First-principles data

cubic ScZrIrCu in F-43m, No. 216 by r²SCAN -> formation energy -0.66 eV/atom
Ti6ZnTe2 in P-62m by r²SCAN -> formation energy -0.42 eV/atom